Computed values

compound  space group  case  functional  remark  E_bind (> 0 attractive, < 0 repulsive) [eV]
elemental ruthenium  P63/mmc  Ti-S pair (Ti on Ru's site and S on Ru's site), 96-site cell, d_pair = 3.75 Å, site-to-site distance 4.27 Å, 3 host neighbors in common  RPBE on rescaled r2SCAN geometries  the same calculation in r2SCAN missed its lab check on indium's pairs in Cu and Ag  -0.008
copper  Fm-3m  Ag-S pair (Ag on Cu's site and S on Cu's site), 108-site cell, d_pair = 3.59 Å, site-to-site distance 3.57 Å, 4 host neighbors in common  PBEsol on rescaled r2SCAN geometries  the same calculation in r2SCAN missed its lab check on indium's pairs in Cu and Ag  0.017
Mo  Im-3m  W-N pair (W on Mo's site and interstitial N), 108-site supercell, 4.85 Å apart, sharing 1 host neighbour, N beside 6 Mo  PBEsol on rescaled r2SCAN geometries  not checked against measurements  0.009